Q: What does LAK on r2SCAN geometries give for an In atom (bonded to 5 O; 3.90 Å from the defect) at an O vacancy holding two H (charge +2; as one H on metal and a hydroxyl; the missing O was bonded to 4 In; nearest metals In at 2.1 Å, In at 2.3 Å, In at 2.3 Å, In at 2.6 Å and Ga at 3.5 Å) in amorphous oxide with a metal composition of In:Ga:Zn = 3:1:2 (remark: such values missed their lab check, which had only other elements; a learned potential made the glass; the sign means little, as η is near 1)?
A: The quadrupole coupling C_Q of ¹¹⁵In is -184 MHz.

Task: estimate the DFT-r2SCAN result for an In atom (bonded to 5 O at 2.05 to 2.26 Å) in non-crystalline In<sub>2</sub>O<sub>3</sub> (no defects, quench #5) (remark: such values missed their lab check, which had only other elements; a learned potential made the glass).
Answer: quadrupole coupling C_Q of ¹¹⁵In 209 MHz and field-gradient asymmetry η 0.79

Q: What does HSE06 on r2SCAN geometries give for an In atom (bonded to 6 O; 3.53 Å from the defect) at an O vacancy (charge 0; the missing O was bonded to 1 In and 2 Ga; nearest metals In at 1.5 Å, Ga at 1.6 Å, Ga at 2.4 Å, Zn at 2.7 Å and In at 3.4 Å) in amorphous oxide with a metal composition of In:Ga:Zn = 3:1:1 (remark: such values missed their lab check, which had only other elements; a learned potential made the glass)?
A: The quadrupole coupling C_Q of ¹¹⁵In is -246 MHz.

Q: What does HSE06 on r2SCAN geometries give for an In atom (bonded to 5 O; 2.07 Å from the defect) at an O vacancy (charge +2; the missing O was bonded to 2 In, 1 Ga and 1 Zn; nearest metals In at 2.1 Å, Ga at 2.2 Å, In at 2.3 Å, Zn at 2.6 Å and In at 3.2 Å) in amorphous oxide with a metal composition of In:Ga:Zn = 2:3:1 (remark: such values missed their lab check, which had only other elements; a learned potential made the glass)?
A: The quadrupole coupling C_Q of ¹¹⁵In is -219 MHz.

Q: What does DFT-r2SCAN give for an In atom (bonded to 6 O; 3.99 Å from the defect) at interstitial H (charge -1; as H on metal; nearest metals In at 1.8 Å, In at 1.9 Å, In at 2.9 Å, In at 3.0 Å and Ga at 3.7 Å) in amorphous In-Ga-O with In:Ga = 2:1 (remark: such values missed their lab check, which had only other elements; a learned potential made the glass; usually not the lowest form at this charge)?
A: The quadrupole coupling C_Q of ¹¹⁵In is -232 MHz and the field-gradient asymmetry η is 0.48.

Task: estimate the HSE06 on r2SCAN geometries result for an In atom (bonded to 5 O at 2.08 to 2.15 Å) in amorphous In-Zn oxide (In:Zn = 2:1) (defect-free, quenched sample 7) (remark: such values missed their lab check, which had only other elements; a learned potential made the glass).
Answer: quadrupole coupling C_Q of ¹¹⁵In 217 MHz

Task: estimate the HSE06 on r2SCAN geometries result for an In atom (bonded to 6 O; 3.87 Å from the defect) at an O vacancy with one H 4.1 Å away (charge +1; as H on metal; the missing O was bonded to 4 In; the metals nearest to the vacant site are In at 2.2 Å, In at 2.3 Å, In at 2.5 Å, In at 2.7 Å and Zn at 2.9 Å) in amorphous In-Zn-O with In:Zn = 5:1 (remark: such values missed their lab check, which had only other elements; a learned potential made the glass; the sign means little, as η is near 1).
Answer: quadrupole coupling C_Q of ¹¹⁵In -231 MHz

Q: What does HSE06 on r2SCAN geometries give for an In atom (bonded to 6 O; 2.61 Å from the defect) at interstitial H (charge -1; as a hydroxyl; nearest metals Ga at 2.5 Å, In at 2.6 Å, Ga at 2.8 Å, In at 2.9 Å and Ga at 2.9 Å) in amorphous In-Ga oxide (In:Ga = 1:2) (remark: such values missed their lab check, which had only other elements; a learned potential made the glass; metals trap two of the electrons, and in HSE06 such forms are almost never as stable as charge +1; includes a lasting rearrangement of the glass; the sign means little, as η is near 1)?
A: The quadrupole coupling C_Q of ¹¹⁵In is -139 MHz.

Task: estimate the LAK on r2SCAN geometries result for an In atom (bonded to 5 O; 2.86 Å from the defect) at interstitial H (charge +1; as a hydroxyl; nearest metals In at 2.6 Å, Ga at 2.6 Å, Ga at 2.7 Å, In at 2.9 Å and In at 2.9 Å) in amorphous In-Ga oxide (In:Ga = 3:1) (remark: such values missed their lab check, which had only other elements; a learned potential made the glass).
Answer: quadrupole coupling C_Q of ¹¹⁵In 147 MHz

Task: estimate the DFT-r2SCAN result for an In atom (bonded to 6 O at 2.04 to 2.32 Å) in amorphous oxide with a metal composition of In:Ga:Zn = 3:2:1 (no defects, quench #8) (remark: such values missed their lab check, which had only other elements; a learned potential made the glass).
Answer: quadrupole coupling C_Q of ¹¹⁵In -286 MHz and field-gradient asymmetry η 0.76

Q: What does LAK on r2SCAN geometries give for an In atom (bonded to 5 O; 3.99 Å from the defect) at an O vacancy with one H 3.6 Å away (charge -1; as H on metal; the missing O was bonded to 2 In, 1 Ga and 1 Zn; the metals nearest to the vacant site are Zn at 1.8 Å, In at 1.8 Å, Zn at 2.5 Å, In at 2.7 Å and In at 3.5 Å) in amorphous oxide with a metal composition of In:Ga:Zn = 4:1:1 (remark: such values missed their lab check, which had only other elements; a learned potential made the glass; it may ionize in a larger cell; metals trap two of the electrons, and in HSE06 such forms are almost never as stable as charge +1)?
A: The quadrupole coupling C_Q of ¹¹⁵In is -255 MHz.

Task: estimate the LAK on r2SCAN geometries result for an In atom (bonded to 6 O; 3.82 Å from the defect) at an O vacancy (charge 0; the missing O was bonded to 2 In and 2 Zn; nearest metals Zn at 1.7 Å, In at 1.8 Å, In at 2.1 Å, Zn at 2.3 Å and Zn at 3.0 Å) in amorphous In-Zn oxide (In:Zn = 1:1) (remark: such values missed their lab check, which had only other elements; a learned potential made the glass).
Answer: quadrupole coupling C_Q of ¹¹⁵In 246 MHz